Compound & System & Method & Remark & Result \\
\hline
adsorbate reaction SiF* + H* ⟶ HF* + Si* on the (111) surface of rhodium & - & harmonic transition-state theory on optB88-vdW//rev-vdW-DF2 & the same calculation in rev-vdW-DF2 missed its lab check on barriers & 200 °C forward rate constant per site at unit coverages, log10(k/s⁻¹) -10.8; 300 °C forward rate constant per site at unit coverages, log10(k/s⁻¹) -6.5; 400 °C forward rate constant per site at unit coverages, log10(k/s⁻¹) -3.5; log10 of the reverse rate coefficient in s⁻¹ per surface site at 300 °C, for unit coverages of the reacting species 9.0 \\
the reaction SiCl3I* → SiCl2I* + Cl* on Si-terminated PtSi(011) (axes b < a < c) & - & harmonic transition-state theory on RPBE//rev-vdW-DF2 & further bonds break past the saddle; the reactant is unbound in this method, so this means little & log₁₀ of the forward rate constant k$_{f}$ (s⁻¹) at 200 °C 6.7; log₁₀ of the forward rate constant k$_{f}$ (s⁻¹) at 300 °C 7.8; log₁₀ of the forward rate constant k$_{f}$ (s⁻¹) at 400 °C 8.6 \\
reaction Si(CH3)(N(C(CH3)(NCH3))(CH3))* → SiN(C(CH3)(NCH3))(CH3)* + CH3* on Ir(111) & - & harmonic transition-state theory on RPBE//rev-vdW-DF2 & - & log₁₀ of the forward rate constant k$_{f}$ (s⁻¹) at 200 °C -3.1; log₁₀ of the forward rate constant k$_{f}$ (s⁻¹) at 300 °C -0.2; log₁₀ of the forward rate constant k$_{f}$ (s⁻¹) at 400 °C 1.8; log10 of the reverse rate coefficient in s⁻¹ per surface site at 300 °C, for unit coverages of the reacting species 2.6 \\
surface reaction MoO$_{2}$Br$_{2}$* + SiCl$_{3}$* ⟶ MoO$_{2}$Br* + SiBrCl$_{3}$* on the Si-terminated tetragonal MoSi$_{2}$(112) slab & - & harmonic transition-state theory on rev-vdW-DF2 & this method missed its lab check on barriers; further bonds break past the saddle & 200 °C forward rate constant per site at unit coverages, log10(k/s⁻¹) 3.9; 300 °C forward rate constant per site at unit coverages, log10(k/s⁻¹) 5.4; 400 °C forward rate constant per site at unit coverages, log10(k/s⁻¹) 6.5 \\
CH$_{3}$CH$_{2}$CH$_{2}$* → CH$_{3}$CHCH$_{2}$* + H* on Ru(10$\bar{1}$5) & - & harmonic transition-state theory on rev-vdW-DF2 & this method missed its lab check on barriers & log₁₀ of the forward rate constant k$_{f}$ (s⁻¹) at 200 °C 12.9; log₁₀ of the forward rate constant k$_{f}$ (s⁻¹) at 300 °C 12.9; log₁₀ of the forward rate constant k$_{f}$ (s⁻¹) at 400 °C 12.9; log10 of the reverse rate coefficient in s⁻¹ per surface site at 300 °C, for unit coverages of the reacting species 6.8 \\
reaction Al(Me-amd)I* → Al(Me-amd)* + I* on Al-terminated θ-CuAl2(001) & Me-amd: N,N'-dimethylacetamidinate & harmonic transition-state theory on rev-vdW-DF2 & this method missed its lab check on barriers & log₁₀ of the forward rate constant k$_{f}$ (s⁻¹) at 200 °C 8.3; log₁₀ of the forward rate constant k$_{f}$ (s⁻¹) at 300 °C 9.1; log₁₀ of the forward rate constant k$_{f}$ (s⁻¹) at 400 °C 9.7; log10 of the reverse rate coefficient in s⁻¹ per surface site at 300 °C, for unit coverages of the reacting species 10.9 \\
CH$_{3}$NCH$_{2}$* → CH$_{3}$NCH* + H* on Mo(111) & - & harmonic transition-state theory on r2SCAN+rVV10//rev-vdW-DF2 & the same calculation in rev-vdW-DF2 missed its lab check on barriers & log₁₀ of the forward rate constant k$_{f}$ (s⁻¹) at 200 °C 9.0; log₁₀ of the forward rate constant k$_{f}$ (s⁻¹) at 300 °C 9.8; log₁₀ of the forward rate constant k$_{f}$ (s⁻¹) at 400 °C 10.3; log10 of the reverse rate coefficient in s⁻¹ per surface site at 300 °C, for unit coverages of the reacting species 6.0; log10 of the reactive sticking coefficient at 300 °C 0.0 \\
elementary step SiHCl$_{3}$* + * → SiCl$_{3}$* + H* on C54-TiSi$_{2}$(111) with Si termination & - & harmonic transition-state theory on RPBE//rev-vdW-DF2 & an adsorbed state has a lower form, perhaps behind a barrier; a pose with a barely broken bond is lower; an earlier saddle may be higher; only an estimate, as no saddle converged; the reactant is unbound in this method, so this means little & log₁₀ of the forward rate constant k$_{f}$ (s⁻¹) at 200 °C 9.7; log₁₀ of the forward rate constant k$_{f}$ (s⁻¹) at 300 °C 10.0; log₁₀ of the forward rate constant k$_{f}$ (s⁻¹) at 400 °C 10.3 \\